At the r²SCAN+SOC level, a neutral Au-on-Ag antisite (next to 6 Ag and 6 In) in Ag5 Au3 In4 (P3m1, trigonal) (48-atom cell) shows a density of states within about 0.4 eV of the Fermi level of 0.286 states/eV per atom.
According to PBEsol, C1 Ga1 Ti3 (Cmmm, orthorhombic) has a density of states within about 0.4 eV of the Fermi level of 0.680 states/eV per atom.
According to HSE12, a neutral Au vacancy in Au2 Ba1 Mg2 (I4/mmm, tetragonal) (25-atom cell) has a density of states within about 0.4 eV of the Fermi level of 0.425 states/eV per atom.
At the LDA level, a neutral Ga vacancy (site 3 of 5) in Ga5N2P2Sb (Cm) (30-atom cell) shows a density of states within about 0.4 eV of the Fermi level of 0.193 states/eV per atom.
According to PBEsol, a neutral Ni-on-Al antisite in Al1 Ni1 Rh2 (P4/mmm, tetragonal) (32-atom cell) has a density of states within about 0.4 eV of the Fermi level of 1.163 states/eV per atom, a spin polarisation near the Fermi level of -5.08 %, a net spin moment of the cell of 1.146 μB and a largest spin moment on one atom of 0.569 μB.
According to r²SCAN+rVV10, a neutral Al-on-Fe antisite in Al5 Fe1 (I4/mcm, tetragonal) (24-atom cell) has a density of states within about 0.4 eV of the Fermi level of 0.371 states/eV per atom.
According to optPBE-vdW, Au substituting for Ag in Hf4CoAg (P4/mmm) (1 in 4) has a density of states within about 0.4 eV of the Fermi level of 0.705 states/eV per atom, a spin polarisation near the Fermi level of -6.35 %, a net spin moment of the cell of 1.887 μB and a largest spin moment on one atom of 0.618 μB.
At the PBEsol level, a substitutional Au impurity at the Cu site in L12 PdCu₃ (Pm3̄m, cubic) (3.7% Au) shows a density of states within about 0.4 eV of the Fermi level of 0.379 states/eV per atom.
At the HSEsol level, ordered PdAl₀.₉₃₇₅Ga₀.₀₆₂₅ (Fm3̄m, cubic) shows a density of states within about 0.4 eV of the Fermi level of 0.284 states/eV per atom.
At the r2SCAN level, a neutral Au interstitial in Sr2Au3Sn4Ge (P-4m2) (30-atom cell) shows a density of states within about 0.4 eV of the Fermi level of 0.322 states/eV per atom.
According to r2SCAN, a substitutional vanadium impurity at the Ti site in N5 Ti4 (I4/m, tetragonal) (1 in 16) has a density of states within about 0.4 eV of the Fermi level of 0.256 states/eV per atom.
At the r²SCAN+D3(BJ)-ATM level, a neutral Pt-on-Sn antisite in Nb1 Pt6 Sn1 (P4/mmm, tetragonal) (32-atom cell) shows a density of states within about 0.4 eV of the Fermi level of 0.508 states/eV per atom.